First-principles data

Compound; System; Method; Remark; Result
shorted capacitor with Ta-ended TaN(111) electrodes on both sides of monoclinic (P21/c) ZrO2 (001); 8 cation planes thick, clamped to the polar phase's lattice, twofold axis a along the polar phase's long axis, rock-salt TaN strained to fit the film, abrupt single-domain model; PBEsol on r2SCAN+rVV10 geometries; "not checked against measurements; an electrode reconstructed in the reference capacitor"; energy relative to the same capacitor with a polar film -35 meV per formula unit
reaction Ru(C2H5)Cp(CO)2* → Ru(C2H5)(CO)2* + (Cp)* on Ru(0001) precovered with 10.1 O per nm²; cell cross-section 1.59 nm^2; rev-vdW-DF2; "this method missed its lab check on clean surfaces' barriers; a lower path may have been missed; DFT didn't follow the whole path"; "activation barrier from the adsorbed reactant 1.75 eV; energy of the transition state relative to the gas-phase reactant 0.52 eV"
bare Al(111) surface; ordered monolayer of the phosphonic acid C6H7O3P (R-PO(OH)2 → RPO3H* + ½ H2, R = phenyl), molecules packed at 4.84 per nm², 2 to a cell; optB88-vdW on rev-vdW-DF2 geometries; "not checked against measurements; noisy by about 0.05 eV"; work function of the uncoated surface 4.23 eV
amorphous InGaZnO4; "In atom (bonded to 5 O; 3.54 Å from the defect) at an O vacancy (charge +2; the missing O was bonded to 1 In, 1 Ga and 2 Zn; nearest metals Zn at 1.9 Å, Ga at 2.0 Å, Zn at 2.4 Å, In at 2.5 Å and Ga at 3.2 Å)"; DFT-r2SCAN; "not checked against measurements; a learned potential made the glass; without the cell's charged background, about 0.2 eV higher per unit of positive charge; with the core hole its sign may differ"; "initial-state In 1s binding-energy shift (relative to its element's mean in the defect-free film) 0.19 eV; initial-state In 1s binding-energy shift (relative to the same atom without the defect) 0.08 eV"